DFT results

When a Fe(Sn) center in Ruddlesden–Popper Ba3O7Sn2 (substitution level 1/4) is calculated with r²SCAN+rVV10 (remark: doubtful: it includes the strain energy of another functional's geometry), the energy of substitution is 1.77 eV.